{"compound": "tetragonal YCuOSe", "space_group": "#129", "method": "r²SCAN", "bulk elastic modulus [GPa]": 91}